the study of adsorption in HSE06+D4 (starting from r2SCAN's structures) run on MgCuAgSiS4 (space group No. 82), (110) surface plane, slab: large finished: energy of adsorption of N2 from the D4-corrected HSE06 hybrid functional = -0.60 eV